Calculated properties

Formula	Symmetry	experimental value	Functional	B0 [GPa]
defect chalcopyrite CdAl2Se4	I-4	bulk modulus = 52.1 GPa (tetragonal, chalcopyrite type, Birch-Murnaghan fit)	DFT-r2SCAN	39
K2CuPdCl5	P4/mmm	-	DFT-r2SCAN	33